Task: estimate the GGA-PBEsol result for a (10-10) film of Mo2Zn (about 12 Å thick ({211} on the underlying cubic axes), with Al for the outermost Mo).
Answer: density of states N(E) averaged over approximately E_F ± 0.2 eV 0.364 states/eV per atom